- O3 Sn1 Ta1 in C2, tin-site gallium (Ga$_{Sn}$) (site 2 of 2), 1/6 substitution: HSE06 computed energy separation between the highest filled and lowest empty states 0.000 eV
- Al3 Ga4 In1 Sb8 in R3m, gallium-site cadmium (Cd$_{Ga}$) (site 4 of 4), 1/16 substitution: r2SCAN substitution energy 0.7 eV
- WMo, (111) film, about 7 Å thick: PBEsol average DOS within approximately ±0.2 eV of the Fermi level 0.851 states/eV per atom
- rhombohedral Y2Fe17 in R-3m: r2SCAN unit-cell parameter a 8.557 Å, cell parameter along the c axis 12.34 Å [measured: a = 8.48, c = 12.45 Å ((R) rhombohedral)]
- Al1 Sb1 Ti4 in C2/m: MACE-MPA-0 (machine-learned potential) (remark: without LO-TO splitting) highest optical phonon frequency at Γ 246 cm⁻¹
- Al1 Cu2 Ga1 Sc4 in R$\bar{3}$m, neutral aluminum monovacancy (V$_{Al}$), 32-atom supercell: HSE06 average DOS within approximately ±0.4 eV of the Fermi level 0.542 states/eV per atom
- O8 Ta2 Zn3 in C2/c, tantalum-site lanthanum (La$_{Ta}$), 1/4 substitution: PBEsol total magnetization of the cell 2 μB, largest single-site spin moment (m$_{max}$) 0.380 μB
- Ba1 S3 Sn1 (001) in Pnma, slab thickness = 7.3 Å: r2SCAN computed E$_g$^dir 1.392 eV
- Hf5 O6 Zr1 in P$\bar{6}$: MACE-MPA-0 (machine-learned potential) formation energy -2.5 eV per atom
- CsAgCl2 in P4/nmm, (100) surface, 7.4 Å film: MGGAC conduction band minimum below the vacuum level 2.3 eV
- CuAu-type NiPt, nickel-site aluminum (Al$_{Ni}$), 1/16 substitution: r2SCAN average DOS within approximately ±0.4 eV of the Fermi level 0.989 states/eV per atom, DOS spin polarization near E$_F$ -59.82 %, total magnetization of the cell 19 μB, largest single-site spin moment (m$_{max}$) 1.003 μB
- AgCd2AlSe4 in I-42m, neutral Se vacancy, 32-atom cell, from the pure elements: r2SCAN defect formation energy 3.0 eV
- Mn1 Sn2 Y6 (10$\bar{1}$0) in P$\bar{6}$2m, slab thickness = 14.0 Å: optB88-vdW WF 2.6 eV
- Ag8Cu in P-31m: SevenNet-l3i5 (machine-learned potential) G$_H$ 22.71 GPa, modulus of elasticity (Hill average) 63.27 GPa, c$_{11}$ 133.3 GPa, c$_{12}$ 83.73 GPa, c$_{13}$ 77.13 GPa, c$_{33}$ 142.7 GPa
- Ag1 S2 Sb1 (100) in P4mm, slab thickness = 11.0 Å: r2SCAN conduction band minimum below the vacuum level 4.0 eV
- CaBe2Ge2-type CeNi$_2$As$_2$: r2SCAN average DOS within approximately ±0.4 eV of the Fermi level 1.868 states/eV per atom
- Zr3Pt2PdZn3 in P31m: HISS average DOS within approximately ±0.4 eV of the Fermi level 0.490 states/eV per atom
- Al1 B1 Ga1 N3 in Cc, neutral aluminum monovacancy (V$_{Al}$), 36-atom supercell: optPBE-vdW (remark: doubtful: the moment doesn't fit the electron count, so bands are partly filled on this k-mesh) total magnetization of the cell 1.953 μB, largest single-site spin moment (m$_{max}$) 0.433 μB
- Mn2SCl2 in C2/m, neutral S-on-Cl antisite, 30-atom cell: r2SCAN+rVV10 total magnetization of the cell 1 μB, largest single-site spin moment (m$_{max}$) 4.471 μB
- Te4 Ti1 Zr1 in P2/m, tellurium-site germanium (Ge$_{Te}$) (next to 1 Ti and 2 Zr), 1/16 substitution: LDA (remark: doubtful: it includes the strain energy of another functional's geometry) substitution energy 1.9 eV
- Be1 Cd4 Te5 in Cm, tellurium-site selenium (Se$_{Te}$) (next to 1 Be), 1/15 substitution: LDA (remark: doubtful: it includes the strain energy of another functional's geometry) substitution energy -0.4 eV
- Nb1 Se2 in P6$_3$/mmc, niobium-site sodium (Na$_{Nb}$) (site 2 of 2), 1/12 substitution: vdW-DF-C09 average DOS within approximately ±0.4 eV of the Fermi level 0.556 states/eV per atom
- Ni2 Sb1 Sc1 in P6$_3$/mmc: EV93 (remark: doubtful: the average over energy may be far from the value at the Fermi level itself, and can even change the other way) average DOS within approximately ±0.2 eV of the Fermi level 0.665 states/eV per atom
- Ga1 In2 Se2 Te1 in P3m1, gallium-site silicon (Si$_{Ga}$) (next to 1 In and 3 Se), doped with 16.7% silicon: rev-vdW-DF2 (remark: doubtful) total magnetization of the cell 0.244 μB, largest single-site spin moment (m$_{max}$) 0.023 μB
- Pd1 Sc1 Y1 in Pnma: MACE-MPA-0 (machine-learned potential) softest optical mode frequency at q = 0 (negative if unstable) 61.85 cm⁻¹
- nine-layer rhombohedral BaRuO$_3$, barium-site lanthanum (La$_{Ba}$) (site 2 of 2), 1/6 substitution: r2SCAN average DOS within approximately ±0.4 eV of the Fermi level 0.572 states/eV per atom
- C2 N3 Ti8 in C2/m: PBEsol computed band gap 0.0 eV
- Ga1 Ni2 Y2 in Immm: PBEsol average DOS within approximately ±0.4 eV of the Fermi level 0.767 states/eV per atom
- LaPd4Se2 in P42/mnm: SCAN+rVV10 average DOS within approximately ±0.4 eV of the Fermi level 0.467 states/eV per atom
- AuZn in P213, (001) surface, 7.5 Å film: vdW-DF3-opt1 WF 4.9 eV
- Ba2 H2 Se3 Te1 Y2 in Fmmm: PET-OMAD-S (machine-learned potential) V/N 27 A^3/atom
- high-temperature BaSiO$_3$, silicon-site tin (Sn$_{Si}$), 1/8 substitution: DD-r2SCANH computed maximum bandgap in the neighbourhood of the Fermi energy 7.182 eV, computed energy separation between the highest filled and lowest empty states 7.182 eV